Calculated properties

crystal & case & measured & functional & isotropic Eliashberg Tc [K] & superconducting gap parameter Δ [meV] \\
\hline
β-tin & mu star: 0.09 & superconducting temperature = 3.722 K (pure bulk) & isotropic Eliashberg theory in PBEsol & 4.1 & 0.670 \\